DFT results

## polar orthorhombic (Pca21) Hf0.25Zr0.75O2 with Ga on 6.25% of the cation sites and compensating vacancies on 1.56% of the O sites, stress-free, one quasi-random Zr23Hf7Ga2O63 cell, single domain, axis 1 the long one and 3 along the polarization as counted from fluorite
LDA results
remark: not checked against measurements
C$_{44}$: 70 GPa
C$_{55}$: 66 GPa
C$_{66}$: 106 GPa

## Pca2₁ ZrO$_2$ with Ge on 3.12% and Sn on 3.12% of the cation sites, cell and ions relaxed to zero stress, single Zr$_{30}$GeSnO$_{64}$ SQS cell, single-domain state, 1 along the long axis, 3 along P measured from the fluorite phase
LDA results
remark: not checked against measurements
C$_{44}$: 83 GPa
C$_{55}$: 82 GPa
C$_{66}$: 120 GPa